According to r2SCAN, the (10-11) facet of Ag6Ba2In in P-3m1 (8.2 Å film) has an average nearest-neighbour interatomic distance of 2.894 angstrom, a height difference between the highest and lowest nuclei in the film of 7.375 angstrom and a min. internuclear distance of 2.743 angstrom. According to PBEsol, a film, in (100) orientation, of AlMg4Pd (about 10 Å thick, with In for the outermost Mg) has an average nearest-neighbour interatomic distance of 2.704 angstrom, a thickness t measured between outermost atomic centres of 8.472 angstrom and a separation between a replacement atom and the closest atom in the rest of the thin film of 2.766 angstrom. According to r2SCAN, the (110) facet of HfScZn2 in Fm-3m (6.9 Å film) has an average nearest-neighbour interatomic distance of 2.823 angstrom, a height difference between the highest and lowest nuclei in the film of 4.895 angstrom and a min. internuclear distance of 2.804 angstrom. According to r2SCAN, the (010) surface of In2AlSb3 in Imm2 (6.8 Å film) has an average nearest-neighbour interatomic distance of 2.753 angstrom, a height difference between the highest and lowest nuclei in the film of 4.918 angstrom and a min. internuclear distance of 2.719 angstrom. At the PBEsol level, a film, in (100) orientation, of BiInSn (about 9 Å thick, with Hg for the outermost In) shows an average nearest-neighbour interatomic distance of 3.112 angstrom, a thickness t measured between outermost atomic centres of 6.871 angstrom and a separation between a replacement atom and the closest atom in the rest of the thin film of 2.991 angstrom. According to r2SCAN, the (0001) surface of Fe2Ir3 in R-3m (10.6 Å film) has an average nearest-neighbour interatomic distance of 2.580 angstrom, a height difference between the highest and lowest nuclei in the film of 8.354 angstrom and a min. internuclear distance of 2.562 angstrom. According to r2SCAN, the (11-20) facet of HgSSn in P3m1 (3.9 Å film) has an average nearest-neighbour interatomic distance of 2.582 angstrom, a height difference between the highest and lowest nuclei in the film of 2.161 angstrom and a min. internuclear distance of 2.538 angstrom. According to r2SCAN, the (001) surface of CoGaGe in P4/nmm (10.9 Å film) has an average nearest-neighbour interatomic distance of 2.454 angstrom, a height difference between the highest and lowest nuclei in the film of 8.789 angstrom and a min. internuclear distance of 2.405 angstrom. At the r2SCAN level, the (100) facet of Rh2YZn2 in P4/mbm (7.2 Å film) shows an average nearest-neighbour interatomic distance of 2.569 angstrom, a height difference between the highest and lowest nuclei in the film of 5.718 angstrom and a min. internuclear distance of 2.525 angstrom. At the HSE06+D3 level, a sheet of InAlS3 in Cmc21 (1 layer) shows an average nearest-neighbour interatomic distance of 2.307 angstrom, a thickness t measured between outermost atomic centres of 7.131 angstrom, a lattice parameter a of 3.749 angstrom and a b of 6.133 angstrom. At the r2SCAN level, the (11-20) facet of B2NP in R3m (4.4 Å film) shows an average nearest-neighbour interatomic distance of 1.651 angstrom, a height difference between the highest and lowest nuclei in the film of 3.717 angstrom and a min. internuclear distance of 1.450 angstrom. According to r2SCAN, the (100) facet of O4Sr2Ta in I4/mmm (10.0 Å film) has an average nearest-neighbour interatomic distance of 2.131 angstrom, a height difference between the highest and lowest nuclei in the film of 8.052 angstrom and a min. internuclear distance of 1.968 angstrom.